{"compound": "Cs1 H6 Ni1 Rb1", "space_group": "#156", "method": "r2SCAN+rVV10", "magnitude of C_Q(Rb) [MHz]": 18.3, "highest zero-field quadrupole resonance frequency of the Rb nuclei [MHz]": 9.14, "principal EFG component V_zz at the Ni site [×10²¹ V/m²]": -0.82, "(V_xx − V_yy)/V_zz at the Ni site": 0.00, "magnitude of C_Q(Ni) [MHz]": 3.23, "highest zero-field quadrupole resonance frequency of the Ni nuclei [MHz]": 1.61}
{"compound": "Au1 C1 Ni1 Y2", "space_group": "#123", "method": "r²SCAN", "plasma energy [eV]": 4.63, "root-mean-square Fermi velocity [×10⁵ m/s]": 4.96, "ρ·λ [×10⁻¹⁶ Ω m²]": 12.1, "plasma frequency along the direction where it is lowest [eV]": 3.96, "largest principal value of ω_p [eV]": 5.74, "electrical resistivity times electron mean free path (ρ·λ) for transport along the best axis [×10⁻¹⁶ Ω m²]": 7.88}
{"compound": "Ag3 Mg1 Zn1", "space_group": "#15", "method": "r²SCAN", "wavelength of the dip in R(λ) [nm]": 470, "reflectivity at the bottom of the spectral dip [%]": 63}
{"compound": "Cu1 Rh1 Sr2", "space_group": "#38", "method": "r²SCAN", "DOS at E_F [per eV per atom]": 0.37}
{"compound": "Al3 Co2", "space_group": "#139", "method": "r²SCAN", "reflectivity (450 nm) [%]": 47, "reflectivity (550 nm) [%]": 46, "reflectivity (633 nm) [%]": 45, "reflectivity (650 nm) [%]": 44}
{"compound": "ReCO₄N₃H₆", "space_group": "#2", "method": "r2SCAN+rVV10", "ΔE(VB1–VB2) [eV]": 0.00}
{"compound": "Au1 C1 Ti2", "space_group": "#166", "method": "r²SCAN", "Ti 3d orbital occupancy per atom": 2.8, "barycentre of the filled part of the Ti 3d band referenced to the Fermi energy [eV]": -2.34, "Au 5d orbital occupancy per atom": 9.6, "barycentre of the filled part of the Au 5d band referenced to the Fermi energy [eV]": -4.59, "C 2p orbital occupancy per atom": 3.4, "barycentre of the filled part of the C 2p band referenced to the Fermi energy [eV]": -3.42}
{"compound": "Ag5 Ca1 Pd6", "space_group": "#71", "method": "r²SCAN", "Pd 4d orbital occupancy per atom": 9.5, "barycentre of the filled part of the Pd 4d band referenced to the Fermi energy [eV]": -2.01, "Ag 4d orbital occupancy per atom": 9.8, "barycentre of the filled part of the Ag 4d band referenced to the Fermi energy [eV]": -4.33}
{"compound": "alpha-zirconium nitride chloride", "method": "r2SCAN+rVV10 shifted to the HSE06 gap", "n (E ∥ a, λ = 589 nm)": 2.46, "refractive index n_b at 589 nm": 2.43, "index of refraction for c-polarized light (589 nm)": 2.11}
{"compound": "At6 Cs2 Gd1 K1", "space_group": "#225", "method": "r2SCAN+rVV10", "magnetization M [μB/atom]": 0.7}
{"compound": "Al2 Au8 Cu3", "space_group": "#65", "method": "r²SCAN", "Au–Al nearest-neighbor distance [Å]": 2.56, "Cu–Au nearest-neighbor distance [Å]": 2.64}
{"compound": "KZnAsTe3", "space_group": "P21/m", "method": "r2SCAN+rVV10", "computed bandgap energy [eV]": 1.2}
{"compound": "C10H9N3O2", "space_group": "P21", "method": "r2SCAN+rVV10", "computed bandgap energy [eV]": 3.9}
{"compound": "RbNaWS4", "space_group": "P21/m", "method": "r2SCAN+rVV10", "Rb 4p orbital occupancy per atom": 6.0, "rubidium 4p band centre (filled states only, valence band top at zero) [eV]": -9.86, "W 5d orbital occupancy per atom": 4.6, "S 3p orbital occupancy per atom": 4.6, "sulfur 3p band centre (filled states only, valence band top at zero) [eV]": -1.82}
{"compound": "Gd1 O6 Pa1 Ra2", "space_group": "#225", "method": "r²SCAN", "Pa 5f orbital occupancy per atom": 1.6, "protactinium 5f band centre (filled states only, valence band top at zero) [eV]": -1.70, "O 2p orbital occupancy per atom": 4.9, "oxygen 2p band centre (filled states only, valence band top at zero) [eV]": -1.84}
{"compound": "Mo4 V3 W1", "space_group": "#123", "method": "r²SCAN", "ħω_p (intraband, unscreened) [eV]": 7.47, "position of the lowest plasmon resonance [eV]": 11.14, "localised surface plasmon Q factor (−ε_1/ε_2) for 633 nm light": 0.07, "fraction of incident sunlight absorbed by an opaque specimen [%]": 34, "visible light transmittance of a 10 nm film [%]": 16, "hyperbolic bandwidth [eV]": 0.00}
{"compound": "Bi1 Ga1 In3", "space_group": "#11", "method": "r2SCAN+rVV10", "DOS at E_F [per eV per atom]": 0.34}
{"compound": "Hg2 Y1", "space_group": "#191", "method": "r²SCAN", "DOS at E_F [per eV per atom]": 0.52}
{"compound": "Co1 Rh3 V2", "space_group": "#65", "method": "r²SCAN", "V 3d PDOS at E_F (states/eV/V atom)": 0.75, "Co 3d PDOS at E_F (states/eV/Co atom)": 1.04, "Rh 4d PDOS at E_F (states/eV/Rh atom)": 0.35}
{"compound": "Li1 Rb1 Se2 Zn1", "space_group": "#119", "method": "r²SCAN", "Li–Se nearest-neighbor distance [Å]": 2.52, "Zn–Se nearest-neighbor distance [Å]": 2.52, "Rb–Se nearest-neighbor distance [Å]": 3.62}
{"compound": "ScCu4Zn", "space_group": "F-43m", "method": "r²SCAN", "volume per atom [Å3/atom]": 14}
{"compound": "Ba1 O4 Pd2", "space_group": "#88", "method": "r²SCAN", "magnetization M [μB/atom]": 0.3}
{"compound": "Ag1 Ca3 Ga3 Si2", "space_group": "#189", "method": "r²SCAN", "Im ε_inter at ħω = 0.5 eV": 8.1, "Im ε_inter at ħω = 0.75 eV": 12, "Im ε_inter at ħω = 1 eV": 26, "Im ε_inter at ħω = 1.25 eV": 42, "Im ε_inter at ħω = 1.5 eV": 29, "Im ε_inter at ħω = 2 eV": 36}
{"compound": "Ca2 Ge4 Ni1 Pt3", "space_group": "#115", "method": "r²SCAN", "magnitude of C_Q(Ni) [MHz]": 3.23, "highest zero-field quadrupole resonance frequency of the Ni nuclei [MHz]": 1.61}
{"compound": "palladium", "space_group": "#225", "measured": "Curie-Weiss temperature = -228 K (fcc, from high-temperature Curie-Weiss fit)", "method": "r²SCAN", "magnetic ordering (Curie) temperature [K]": 445, "magnetic transition temperature (MFA) [K]": 522, "Curie-Weiss temperature θ_CW [K]": 522, "magnon energy bandwidth [meV]": 883}
{"compound": "Fr1 Hg1 Po1", "space_group": "#71", "method": "HSE06", "computed bandgap energy [eV]": 0.4}
{"compound": "Be8 Ru3 Ti1", "space_group": "#156", "method": "r²SCAN", "average Ti Bader charge [e]": 1.39, "average Ru Bader charge [e]": -2.30}
{"compound": "Nd1 O2 Pm1 S1", "space_group": "#156", "method": "HSE06", "remark": "4f levels left out", "computed bandgap energy [eV]": 4.0}
{"compound": "YCrFeSi2", "space_group": "I-4m2", "method": "r²SCAN", "bulk modulus [GPa]": 130}
{"compound": "Mn2 O6 Sb1 V1", "space_group": "#14", "method": "r2SCAN+U", "single-crystal elastic constant C11 [GPa]": 302, "single-crystal elastic constant C12 [GPa]": 146, "single-crystal elastic constant C13 [GPa]": 119, "single-crystal elastic constant C22 [GPa]": 347, "single-crystal elastic constant C23 [GPa]": 128, "single-crystal elastic constant C33 [GPa]": 267}
{"compound": "C₆H₉IS₃", "space_group": "#2", "method": "r2SCAN+rVV10", "hydrostatic pressure coefficient of the energy gap [meV/GPa]": -20.3, "computed volumetric deformation potential of the energy gap [eV]": 0.21, "computed direct-gap volume deformation potential a_V [eV]": 0.07, "bulk modulus (K) [GPa]": 10.1}
{"compound": "Ca3 Mn7 O24 Sr5 Ti1", "space_group": "#8", "method": "HSE06", "max. abs. magnetic moment per Mn atom (within atomic spheres) [Bohr magnetons]": 2.56}